Calculated properties

As measured, Ba2TiO4 (P21/c) has a formation enthalpy of -538 kcal/mol (298 K). At the r2SCAN+U level, Ba2TiO4 (space group P21/c) shows a formation energy of -3.30 eV/atom.